Computed values

Compound; Symmetry; Functional; Compression modulus [GPa]
AsSe2; #4; r²SCAN+rVV10; 21
Zr2Cr3Bi; P21/m; r²SCAN; 89
cubic antiperovskite SnCa3O; -; r²SCAN+rVV10; 62
YMnFeB2; I-4m2; r²SCAN; 126
TcMoBa2O6; #139; r²SCAN; 183
Co3Fe8O14(OH)2; Cm; r²SCAN+U; 149
Fe3MnCu4Y8O20; #6; r²SCAN+U; 143
AlO4N; #169; r²SCAN; 27